First-principles data

Calculations on O_N at an interfacial N dangling bond with three Ga back-bonds in Al$_2$O$_3$/GaN(0001) (at a depth of 1.3 Å in GaN, measured from interface 2 between its N face (000$\bar{1}$) and Al$_2$O$_3$) with HISS (remark: one site in one model; not checked against measurements) yield a ΔE$_{pass}$ vs. O$_2$ and N$_2$ molecules, Fermi level at the GaN midgap (exothermic < 0) of -4.36 eV.